{"formula": "PbSnSTe(11-20) surface", "sg": "R3m, no. 160", "case": "4.4 Å film", "xc": "HSE06@PBE", "calculated band gap [eV]": 1.8}
{"formula": "AuPb2Sn2", "sg": "Aea2", "case": "(100) surface, 10.4 Å film", "xc": "GGA-PBE", "calculated band gap [eV]": 0.0}